Computed values

1. β-Si3N4(0001) with 6.0 NH2 and 6.0 NH per nm², C atom (in C8H8O2Ru; bonded to H, 2 C and Ru; C-C 1.43 to 1.51 Å, C-Ru 2.23 Å; one of 2 alike) of the adsorbed product of the step Ru(chd)(CO)3 → Ru(chd)(CO)2* + CO (chd = 1,3-cyclohexadiene), coverage 0.67 per nm²: r2SCAN ΔSCF on r2SCAN+rVV10 geometries (remark: not checked against measurements; the product may have lower forms) core-level C 1s binding-energy shift (relative to C bonded to H, 2 C and Ru in gaseous Ru(chd)(CO)3, C-C 1.43 to 1.51 Å, C-Ru 2.22 Å) -2.16 eV, initial-state part of the C 1s shift (relative to C bonded to H, 2 C and Ru in gaseous Ru(chd)(CO)3, C-C 1.43 to 1.51 Å, C-Ru 2.22 Å) -1.33 eV, final-state (screening) part of the C 1s shift (relative to C bonded to H, 2 C and Ru in gaseous Ru(chd)(CO)3, C-C 1.43 to 1.51 Å, C-Ru 2.22 Å) -0.83 eV
2. the aqueous cleavage of the Hf-N bond of Hf(OH)3-NH2 (a cluster model of the oxidised surface of a nitride of Hf) by F⁻, 3 further explicit waters, etchant at 1 mol/L, a path on which the metal first binds the new group: PBE0-D3(BJ)/SMD//B3LYP-D4 (remark: this method missed its lab check; includes the metal's uptake of water; the metal may hold too few waters) G(reactant complex) − G(separated reactants) at 25 °C -84.3 kJ/mol, G(TS1) − G(separated reactants) for Hf–F formation at 25 °C -51.5 kJ/mol, Gibbs energy with respect to the infinitely separated reactants of the intermediate with the bond intact and a new group other than water coordinated to the metal at 25 °C -118.8 kJ/mol, Gibbs free energy of TS2 (Hf–N bond cleavage) relative to the separated reactants at 25 °C -76.8 kJ/mol, ΔG(separated reactants → product complex) at 25 °C -102.9 kJ/mol
3. zinc blende InP, defect pair of antisite P on the In sublattice and a Mg-on-In substitution (PIn–MgIn), energetically preferred configuration in each charge state: DD-r2SCAN E(+/0) - E$_{VBM}$ 1.19 eV, pressure coefficient of ε(+1/0) − E$_V$ 25 meV/GPa, pressure coefficient of E$_C$ − ε(+1/0) 62 meV/GPa
4. water attack on cluster-modeled SiGe (GeH$_2$(SiH$_3$)-OH) with Ge-O bond rupture in aqueous solution, extra explicit H2O: 3, medium: pure water, mechanism: associative: ωB97M-V/SMD//B3LYP-D4 (remark: this method missed its lab check; the change with temperature is unreliable) largest free energy barrier at 80 °C measured from the reactants or any preceding minimum 112.8 kJ/mol, log10 k (Eyring, per bond, k in s⁻¹, 80 °C, pure water) -3.8, largest free energy barrier at 160 °C measured from the reactants or any preceding minimum 125.3 kJ/mol, log10 k (Eyring, per bond, k in s⁻¹, 160 °C, pure water) -2.1
5. Al$_7$BN$_8$ [Cm], Ce-on-Al substitution (CeAl), ordered-alloy cell, site 4b, N coordination number 4, mean interatomic distance to these N atoms 1.90 Å: DD-RSH-CAM nearest-neighbour distance d$_{NN}$ of Ce (neighbour: N), charge +2 2.13 Å, Ce dopant offset from the lattice site at q = +2 0.26 Å, nearest-neighbour distance d$_{NN}$ of Ce (neighbour: N), charge +1 2.14 Å, Ce dopant offset from the lattice site at q = +1 0.16 Å, nearest-neighbour distance d$_{NN}$ of Ce (neighbour: N), charge 0 2.20 Å, Ce dopant offset from the lattice site at q = 0 0.14 Å
6. H interstitial near the Si$_3$N$_4$/GaN(1-100) interface, distance to interface 2 = 0.8 Å, in a-Si$_3$N$_4$, CN(N) = 1 at q = +1, CN(Ga) = 1 and CN(Si) = 1 at q = -1: HSE06 (remark: one site in one model; shallow levels aren't counted) stable charge state q for E$_F$ anywhere in the GaN band gap 1 e
7. freestanding (111)-oriented HfO$_2$ thin film 5 cation layers thick, cut from the ferroelectric orthorhombic Pca2_1 phase, polar along c, each face carrying 1 × 2 Cl in place of 1 O per 45 Å²: r2SCAN on r2SCAN+rVV10 geometries (remark: not checked against measurements; it may have no barrier to the lower form; only metastable) vacuum-level shift on going from the negatively to the positively polarised face -2.05 eV
8. Ag atom dissolved interstitially in amorphous ZrSiO$_4$, charge q = +1, E$_F$ − E$_{VBM}$ = E$_g$/2, mean of the per-cell minimum-energy sites: PBEsol on r2SCAN geometries (remark: not checked against measurements; a learned potential made the glass) E$_{sol}$ (ref. bulk Ag) 0.75 eV, solution energy relative to a free Ag atom -2.34 eV
9. MoCp2Cl2 adsorbed on Mo(110) precovered with 9.1 NH per nm², 1.75 nm² cell: optB88-vdW//rev-vdW-DF2 (remark: the same calculation in rev-vdW-DF2 missed its lab check on clean surfaces; the layer rearranges into a higher form than its reference, and a lower one may exist; an adsorbed state may be short-lived; it may split as it lands; the layer has a lower arrangement that the search missed; it binds differently on the clean surface) adsorption energy difference from the bare surface (positive if weaker) 1.43 eV
10. HCl-covered GaAs(110) (2.2 HCl/nm², initially bare), removal of one surface atom as GaCl(g), lateral cell area of 1.35 nm²: rev-vdW-DF2//r2SCAN+rVV10 (remark: not checked against measurements; an upper bound) lowest removal energy found among the sites, with any ligands supplied by the surface 2.19 eV
11. amorphous gallium-zinc oxide (2:1 Ga:Zn), O atom (of a hydroxyl; neighbours Ga at 1.86 Å (which has 4 O), Ga at 2.00 Å (5 O); H at 0.979 Å; 0.98 Å from the defect) at interstitial H (charge -1; as a hydroxyl; nearest metals Ga at 2.4 Å, Ga at 2.6 Å, Ga at 2.9 Å, Zn at 3.0 Å and Ga at 3.1 Å): r2SCAN ΔSCF (remark: a learned potential made the glass; metals trap two of the electrons; without the cell's charged background, about 0.2 eV higher per unit of positive charge) O 1s core-level binding energy shift relative to the O average in the defect-free film 1.63 eV
12. hexagonal La$_2$O$_3$ [P-3m1], defect pair of a Zr-on-La substitution and a Si-on-La substitution (ZrLa–SiLa), charge +1, spin 1/2, about Cs symmetry, nucleus: La with 7 O at 2.37 to 2.72 Å, 5.76 Å from the atom with the most spin, mean of 2 alike: HSE06 (remark: hardly checked against measurements for such a metal; this charge is never the stable one; the isotropic part lacks core polarization) ¹³⁹La Fermi contact hyperfine coupling 7.47 MHz, lanthanum-139 axial hyperfine parameter b (with A∥ = a + 2b) 0.28 MHz
13. a 6-atom Ti cluster on Ag(111), lowest form found, unreacted with the surface: PBEsol (remark: the same calculation in r2SCAN+rVV10 missed its lab check; rests on an intact structure that is metastable against reacting with the surface) average adatom–adatom binding energy per atom of the cluster, isolated-adatom reference (positive = attractive) 1.38 eV, detachment energy of one atom to an isolated adatom 1.90 eV, ΔE per atom relative to bulk metal 1.36 eV, average energy per atom needed to remove all atoms of the cluster from the surface to vacuum as free atoms 4.46 eV, dissociation energy into adsorbed 4-atom and 2-atom clusters 2.00 eV, dissociation energy into adsorbed 3-atom and 3-atom clusters 1.83 eV
14. HfN [Fm-3m], (111) surface, 15.7 Å slab, relaxed in the 1×1 cell, cut between atomic planes 1.31 Å apart, with N outermost on one side and Hf on the other, on the side cut with N outermost, for the N atom 2.44 Å below the outermost atom: r2SCAN (remark: r2SCAN probably overstates the clean faces' magnetism) out-of-plane displacement Δz from the bulk site (positive outward) -0.10 Å, lateral displacement relative to the bulk-terminated position 0.00 Å, Bader charge -1.85 e, shortest N-Hf interatomic distance 2.2 Å, atomic moment μ$_{at}$ 0.00 μ_B
15. amorphous indium-gallium oxide (2:1 In:Ga), O atom (bonded to 2 In and 1 Ga; 3.47 Å from the defect) at interstitial H (charge -1; as a hydroxyl; nearest metals In at 2.1 Å, In at 2.4 Å, In at 2.4 Å, In at 2.7 Å and In at 2.8 Å): HSE06 on r2SCAN geometries (remark: such values missed their lab check; a learned potential made the glass; the structure isn't a minimum in HSE06; it may ionize in a larger cell; metals trap two of the electrons, and in HSE06 such forms are almost never as stable as charge +1) ¹⁷O quadrupole coupling constant (C_Q) 5.06 MHz
16. interstitial W in a-SiCN:H with 39 at.% H, in the +1 charge state, mean over the most stable site of each cell: r2SCAN (remark: this method missed its lab check; the glass is a bond-switching model) nearest-neighbour distance from W 1.70 Å
17. α-cristobalite SiO$_2$(101) with a single-silanol density of 4.9 nm⁻², reaction O-AlMeCl* + H2O → O-AlMe(OH)* + HCl (co-reactant's ligand exchange; following O-H* + AlMe2Cl → O-AlMeCl* + CH4; the grafted Al is bonded to one O and one OH of the surface), periodic cell with a 1.63 nm² cross section: transition-state theory on rev-vdW-DF2//r2SCAN+rVV10 (remark: r2SCAN+rVV10 missed its lab check on barriers; a higher saddle may lie on the way) log10 of the number of barrier crossings per second per free site from the gas at 1 Torr and 200 °C -1.2, log10 of the number of barrier crossings per second per free site from the gas at 1 Torr and 300 °C -0.7, log10 of the number of barrier crossings per second per free site from the gas at 1 Torr and 400 °C -0.3, log10 k for the surface reaction of the adsorbed reactant (k in s⁻¹, 100 °C) -4.0, log10 k for the surface reaction of the adsorbed reactant (k in s⁻¹, 200 °C) -0.5, log10 k for the surface reaction of the adsorbed reactant (k in s⁻¹, 300 °C) 1.8
18. amorphous indium-zinc oxide (2:1 In:Zn), O atom (bonded to 2 In and 2 Zn; 3.42 Å from the defect) at an O vacancy holding one H (charge -1; as H on metal; the missing O was bonded to 4 In; nearest metals In at 2.0 Å, In at 2.2 Å, In at 2.3 Å, In at 2.6 Å and Zn at 3.5 Å): HSE06 on r2SCAN geometries (remark: such values missed their lab check; a learned potential made the glass; it may ionize in a larger cell; metals trap two of the electrons, and in HSE06 such forms are almost never as stable as charge +1) ¹⁷O quadrupole coupling constant (C_Q) -2.19 MHz
19. short-circuited WN(0001)/Zn$_{0.67}$Mg$_{0.33}$O(0001)/WN(0001) capacitor with a wurtzite film and N-terminated electrodes, film thickness: 8 cation planes, alloy order: zigzag minority-cation chains, electrodes: NiAs-type WN strained to the film, interfaces: abrupt, single domain: r2SCAN+rVV10 (remark: not checked against measurements; an electrode reconstructed; carriers spilled into the film in r2SCAN+rVV10, so barriers and fields reflect a pinned band edge, not the interface) fraction of the bulk out-of-plane polarization retained at the center of the film 97 %
20. 4H-SiC [P63mc], Ir on Si's site, 4H polytype, charge -1, spin 1, on the hexagonal site of Si, about Cs symmetry, nucleus: Ir with 4 C at 2.01 to 2.08 Å, part of the defect and with the most spin: PBEsol on HSE06 geometries (remark: transition-metal guests' couplings missed their lab check; the ground state is unsure; much of the isotropic part may be the PAW potential's error; the PAW potential made test molecules' isotropic parts too large; the orbital term is left out, and may be large; the isotropic part lacks core polarization) ¹⁹³Ir isotropic hyperfine coupling constant A$_{iso}$ -10.2 MHz
21. amorphous 2:3:1 indium-gallium-zinc oxide, Zn atom (bonded to 4 O; 2.80 Å from the defect) at an O vacancy holding two H (charge +2; as one H on metal and a hydroxyl; the missing O was bonded to 1 In, 2 Ga and 1 Zn; nearest metals Ga at 1.8 Å, Ga at 2.3 Å, In at 2.4 Å, Zn at 2.8 Å and Ga at 3.4 Å): r2SCAN (remark: such values missed their lab check; a learned potential made the glass) ⁶⁷Zn C_Q 37.2 MHz, EFG tensor asymmetry 0.74
22. interstitial hydrogen in amorphous indium aluminum oxide (In:Al = 2:1), Fermi energy at E$_C$, chemical potential set by ½H$_2$: DD-PBE0 (remark: a learned potential made the glass; not checked against measurements) standard deviation of the site-dependent formation energy for the charge state q = +1 0.17 eV, σ(E$_{form}$) over sites (q = -1, hydride only at q = -1) 0.25 eV
23. amorphous indium-zinc oxide (5:1 In:Zn), In atom (with a share of the trapped electrons; neighbours O at 2.09, 2.10, 2.12 and 2.22 Å; nearest metal In at 2.90 Å; 1.9 Å from the defect) at an O vacancy (charge 0; the missing O was bonded to 4 In; nearest metals In at 1.9 Å, In at 1.9 Å, In at 2.3 Å, In at 2.4 Å and In at 3.8 Å): HSE06 ΔSCF on r2SCAN geometries (remark: not checked against measurements; a learned potential made the glass; it may ionize in a larger cell) In 3d core-level binding energy shift relative to the In average in the defect-free film -0.43 eV
24. HfO$_2$ (amorphous) on MoS$_2$ (monolayer), O atom (bonded to 3 Hf at 2.12 to 2.29 Å; 0.0 Å from the defect's centre; 2.0 Å into the amorphous HfO2 from the interface) at an O dangling bond (backed by three Hf) (charge 0; spin moment 1 μB; 2.0 Å into the amorphous HfO2 from the interface) in a stack: HSE06 ΔSCF on HSE06+D3(BJ) geometries (remark: atoms' shifts narrowly missed their lab check; one small model of the interface; the mean of any spin-split line; the carrier is trapped on other atoms nearby) O 1s core-level shift relative to the same atom in the defect-free structure -2.24 eV
25. the gas-phase dissociative ionization e⁻ + GaCl(NMe2) → GaCl + NMe2⁺ (rearranged) + 2 e⁻: B2GP-PLYP-D3(BJ)//ωB97X-D3(BJ) (remark: not checked against measurements) reaction threshold energy from thermochemistry at 0 K 6.65 eV
26. ordered Hf$_{0.5}$Zr$_{0.5}$O$_2$ [Pc], defect pair of a Sc-on-Hf substitution and a La-on-Hf substitution (ScHf–LaHf), polar orthorhombic phase, Hf and Zr in alternate (001) planes, charge -1, spin 1/2, about C1 symmetry, nucleus: Zr with 7 O at 2.02 to 2.29 Å, 2.09 Å from the atom with the most spin: r2SCAN on HSE06 geometries (remark: this charge is never the stable one; the isotropic part is numerically unsure by about 3 MHz; the isotropic part lacks core polarization; in a test radical the isotropic part was over 25% off the all-electron value) isotropic component of the ⁹¹Zr hyperfine tensor 12.7 MHz
27. clean Ta(110), reaction F* + H* → HF (ligand's removal by adsorbed hydrogen; following HF → F* + H*), 1.23 nm² slab cell: RPBE//r2SCAN+rVV10 (remark: not checked against measurements) overall reaction energy, products separated 2.39 eV, energy of reaction to the adsorbed products (desorption not included) 2.34 eV, product desorption energy 0.04 eV
28. C at the Σ5 (210)[001] symmetric tilt grain boundary in fcc Au, one solute atom per 0.76 nm²: r2SCAN (remark: not checked against measurements) energy change on moving the solute from an interstitial site in bulk Au to its most stable site on either fracture surface -1.10 eV
29. polar orthorhombic (Pca21) HfO2 with In on 6.25% of the cation sites and compensating vacancies on 1.56% of the O sites, (001) film at +2% biaxial strain, one quasi-random Hf30In2O63 cell, uniform polarization reversal with the polar and spacer layers swapping roles: HSE06 on r2SCAN+rVV10 geometries (remark: not checked against measurements; the path passes a structure below both polar states; may be too low, as this method's own top may lie elsewhere) energy barrier to polarisation reversal, ΔE$_b$ 13.8 meV per formula unit
30. strontium- and tin-codoped wurtzite GaN, with 8.33% and 8.33% of cation sites occupied, respectively, cell and ions relaxed to zero stress, single Ga$_{40}$Sr$_4$Sn$_4$N$_{48}$ SQS cell: HSE06 (remark: not checked against measurements) cell length a 3.275 Å, lattice constant c 5.293 Å
31. Pb$_2$ZrTiO$_6$ [R3m], Cr at an interstitial site (Cr$_{\mathrm{i}}$): r2SCAN with HSE06 band edges (remark: a lower state may be missing; a further charge may be stable) minimum stable charge state 0.00 e
32. Mo$_2$C [Pbcn], Sb diffusing by the vacancy mechanism, replacing molybdenum, paired with a molybdenum vacancy, with a < c < b: PBEsol on r2SCAN geometries (remark: the same calculation in r2SCAN missed its lab check) Q at fixed vacancy concentration 2.13 eV